| Crystal | Space group | Theory | Result |
|---|---|---|---|
| orthorhombic Cr7 Ho8 O32 Sb1 | I222 | r2SCAN+U | volumetric mass density 6.10 g/cm³; E_compound − E_competing phases 26 meV per atom |
| Sr3SO6 | R-3 | DFT-r2SCAN | volumetric mass density 5.07 g/cm³; E_compound − E_competing phases 300 meV per atom; cohesive energy E_c 4.88 eV atom⁻¹ |
| tetragonal Ca1 Mg8 Ni4 | I4/mmm | DFT-r2SCAN | volumetric mass density 3.42 g/cm³; E_compound − E_competing phases 56 meV per atom; cohesive energy E_c 2.72 eV atom⁻¹; D(E_F) 0.46 per eV per atom |
| trigonal As2 Mn1 O6 | P-31m | DFT-r2SCAN | volumetric mass density 5.32 g/cm³; E_compound − E_competing phases -15 meV per atom; cohesive energy E_c 4.42 eV atom⁻¹ |